Calculated properties

orthorhombic NpAl4 (#74) was studied in DFT-PBEsol (remark: not the ground state), where its net spin moment equals 0.8 μ_B/atom.
Within r2SCAN+rVV10, TaRhNi2 (P4/mmm) is found to have a volume per atom of 13 A^3/atom.
Within DFT-PBEsol, orthorhombic Zn8S3O2SeTe2 (#25) is found to have a heat of formation of -0.7 eV/atom.
A neutral Al self-interstitial in orthorhombic Ti3AlC (#63) (30-atom supercell, referenced to the pure elements) was studied in DFT-PBEsol, where its defect formation energy equals 2.8 eV.
A (10-10)-oriented surface of hexagonal Fe2Mo (#194) (slab thickness = 8.0 Å) was studied in DFT (r2SCAN) (remark: doubtful), where its surface energy equals 2.6 J m-2.
Within DFT (r2SCAN), a (001)-oriented surface of orthorhombic Sr3In2P4 (#58) (slab thickness = 6.4 Å) is found to have a surface energy of 0.9 J m-2.
Within DFT (r2SCAN), the (11-20) surface of Zr2TiVC4 (R3m) (7.9 Å film) is found to have a workfunction of 3.5 eV.
A neutral Ta vacancy in Ta2PdC (R-3m) (28-atom cell) was studied in rev-vdW-DF2, where its electronic DOS in a window of about ±0.4 eV centered on the Fermi energy equals 0.528 states/eV per atom.
Within PET-OMat-S (machine-learned potential), a Sb atom occupying a Sn lattice site in trigonal Sc6PtSn2 (#157) (1 in every 12 substituted) is found to have an energy of substitution of -0.5 eV.
A Zr atom occupying a Ta lattice site in rhombohedral Ba3Ta2O8 (#166) (1 in every 4 substituted) was studied in HSE12, where its computed max. energy gap near EF equals 5.001 eV, its computed HOMO-LUMO gap equals 0.304 eV, its net magnetic moment of the simulation cell (spin only) equals 1 Bohr magnetons and its largest local magnetic moment (spin contribution) equals 0.275 Bohr magnetons.
A (010)-oriented surface of β-NaFeO2-type CdGeN2 (slab thickness = 6.9 Å) was studied in DFT-PBEsol, where its E_vac − E_CBM equals 4.7 eV.
tetragonal Ti4Nb4Ir (#139) was studied in SevenNet-l3i5 (machine-learned potential), where its shear modulus (VRH average) equals 17.45 GPa, its E_Hill equals 50.58 GPa, its single-crystal elastic constant C11 equals 206.1 GPa, its single-crystal elastic constant C12 equals 152.5 GPa, its single-crystal elastic constant C13 equals 152.6 GPa and its single-crystal elastic constant C33 equals 178.6 GPa.